Simulation summary

DFT (r2SCAN) predicts that Ti on In's site next to interstitial O in bixbyite In2O3 in Ia-3 (charge +2, C1 symmetry) (remark: further local modes may be missing) has a d(O–O) at the defect of 1.342 Å and a total spin magnetic moment of 1 μB.
PBEsol at r2SCAN's lattice gives the (Ti_Hf–O_i) defect complex in baddeleyite-type hafnium oxide (charge state +1, C1 symmetry) a d(O–O) at the defect of 1.389 Å.
DFT (r2SCAN) gives the (O_i–O_i) defect complex in monoclinic gallium oxide (Q = 0, O site with 3 nearest neighbours, C1 (near-Cs) symmetry) a 2nd shortest defect O–O bond, 80-site supercell, one-k-point sampling of 1.473 Å, a d_min(O–O) at the defect (cell of 80 lattice sites, single k-point) of 1.472 Å and a total spin magnetic moment of 0 μB.